First-principles data

[DFT-r2SCAN] CaPdGaGe (R3m): resistivity from phonons at 300 K (in the basal plane) = 27.07 μΩ cm, resistivity from phonons at 300 K (along c) = 47.57 μΩ cm, electron-phonon coupling constant λ = 0.692, electrons' mean free path at 300 K = 4.958 nm
[DFT (LDA)] AuAgIn (F-43m, No. 216): lowest optical phonon at the zone centre (negative if imaginary) = 125.9 cm⁻¹
[AM05] Mg3HgS4 (Cmmm), +3.6% shear strain between [100] and [010]: calculated band gap = 0.4 eV
[DFT-PBEsol] NiAgCu3 (Imm2): density of states within about 0.2 eV of the Fermi level = 0.459 states/eV per atom, shear modulus (Hill average) = 48.17 GPa, Young's modulus (Hill average) = 131.5 GPa, Poisson's ratio (Hill average) = 0.365, longitudinal speed of sound in a polycrystal = 4.833 km/s, transverse speed of sound in a polycrystal = 2.227 km/s